Calculated properties

Task: estimate the r2SCAN meta-GGA result for In₄AuSb₅ (Imm2) (at the lattice parameters of In₄GaSb₅).
Answer: electronic density of states near the Fermi level (within about 0.2 eV) 0.481 states/eV per atom

Task: estimate the optB88-vdW result for MoAl₅ (P6̄2m).
Answer: electronic density of states near the Fermi level (within about 0.2 eV) 0.581 states/eV per atom

Q: What does DFT-LDA give for Co₃InAl₂ (P4/mmm)?
A: The electronic density of states near the Fermi level (within about 0.2 eV) is 0.476 states/eV per atom.

Task: estimate the r2SCAN meta-GGA result for Fe₃Al₂Sn (P3̄m1).
Answer: electronic density of states near the Fermi level (within about 0.2 eV) 0.599 states/eV per atom, spin polarization near the Fermi level -54.15 % and maximum spin magnetic moment on a single atom 2.369 Bohr magnetons